| compound | symmetry | case | theory | result | measured |
|---|---|---|---|---|---|
| Pt3ZnAl5 | I-4m2 | - | r2SCAN+rVV10 | flat-surface solar absorptance 19 % | - |
| rhombohedral Na4HgSb2 | #166 | - | r2SCAN+rVV10 | computed band gap 0.95 eV | - |
| monoclinic LiCaFeSb2 | #14 | - | r²SCAN | computed band gap 0.47 eV | - |
| Sc4NCl6 | Pbam | - | r2SCAN+rVV10, from the optical spectrum | intraband plasma energy ħω_p 1.76 eV | - |
| monoclinic NaPb2Br5 | #15 | - | r2SCAN, of the electrons alone, at long wavelengths | optical anisotropy Δn 0.060; optical refractive index 2.219 | - |
| cubic Sr3PbO4 | #221 | - | r²SCAN | D_calc 6.42 g/cm³; E_hull (compound itself excluded from the hull) 28 meV per atom; crystal binding energy relative to isolated atoms 4.96 eV/atom | - |
| rhombohedral MgGa2Se4 | #166 | - | r2SCAN+rVV10 | average volume per atom 24.0 Å³ per atom | - |
| Cs3Li2GeAs3 | P-62m | - | a learned potential, harmonic, on a structure that the potential relaxed and DFT didn't | frequency of the softest zone-centre optic mode with a machine-learning interatomic potential (negative when imaginary) 58 1/cm; highest Γ-point phonon frequency without LO-TO splitting (machine-learning potential) 357 1/cm; lowest phonon frequency at cell-doubling wavevectors from a machine-learning potential (negative if imaginary) 38 1/cm; frequency of the most unstable phonon mode with a machine-learned interatomic potential (negative, or 0 if all modes are stable) 0 1/cm; maximum phonon frequency (machine-learning potential) 378 1/cm; average phonon frequency from a machine-learning interatomic potential 152 1/cm | - |
| GaBO2Te | C2 | - | r2SCAN, averaged at 300 K | ⟨mh*⟩ 0.40 m0 | - |
| gamma-LaB3O6 | - | - | HSE06 | computed smallest valence-to-conduction band separation at the same k-point 7.36 eV; D_calc 4.98 g/cm³ | LaB3O6 (C2/c): density = 4.2 g/cm³ (single crystal, X-ray density, X-ray diffraction) |
| NaCaIBr2 | Cmcm | - | r2SCAN+rVV10 | me* 0.86 m0 | - |
| hexagonal AgI | #194 | - | r2SCAN+D4, averaged at 300 K | ⟨mh*⟩ 1.02 m0 | - |
| hexagonal SrMg5 | #191 | - | r²SCAN | magnetic moment per atom 0.00 μB per atom | - |
| Zr2MoO6F2 | Cmm2 | - | HSE06 | computed smallest valence-to-conduction band separation at the same k-point 3.01 eV | - |
| K2BeSiO4 | I-4 | - | r²SCAN | computed band gap 5.68 eV | - |
| orthorhombic Li4Ba3Sb4 | #71 | - | r2SCAN+rVV10 | average volume per atom 28.6 Å³ per atom | - |
| trigonal K2Al2Sb2O7 | #164 | gap: G0W0 | the Bethe-Salpeter equation (on r2SCAN's bands, from G0W0's gap) | computed excitation energy of the lowest bright exciton (using the G0W0 quasiparticle gap) 4.89 eV | - |
| monoclinic ZnAl2P4 | #14 | - | r²SCAN | magnetic moment per atom 0.00 μB per atom | - |
| orthorhombic KBi | #51 | - | vdW-DF-cx | E_f -0.37 eV/atom | - |
| tetragonal Na2LiBN2 | #139 | - | HSE06 | low-frequency dielectric constant 8.3 | - |
| orthorhombic LiSbS2 | #33 | - | r2SCAN+rVV10 | conduction-band density of states effective mass 1.79 m0; electron effective mass in the lightest direction 0.26 m0; effective electron mass mn* in the direction of largest mass 3.09 m0; splitting between the lowest and next conduction bands at the conduction band minimum 0.02 eV; density of states effective mass of holes mdh 0.52 m0; hole effective mass in the lightest direction 0.11 m0 | - |
| cubic HoIn3 | #221 | - | PBEsol, quasi-harmonic to first order | PBEsol mean coefficient of linear thermal expansion (CLTE) between 300 and 1000 K 18.0 ppm/°C; PBEsol coefficient of linear thermal expansion (CLTE) at 300 K, averaged over the three axes 17.7 ppm/°C; PBEsol Grüneisen parameter γ at 300 K 1.92; isochoric thermal pressure coefficient at 300 K calculated with the PBEsol functional 3.35 MPa/K | - |
| Na3SbS4 | I-43m | - | r²SCAN | me* 0.94 m0 | - |
| monoclinic NiCrO4 | #13 | - | HSE06 | computed band gap 1.10 eV | - |